Cl at the (20-21)[1-210] symmetric tilt grain boundary in hcp Ru, 1.39 solute atoms per nm² / DFT (PBEsol) (remark: the same calculation in r2SCAN missed its lab check) / most negative segregation energy among the sites, from the most stable site in bulk Ru (negative = attractive) -1.44 eV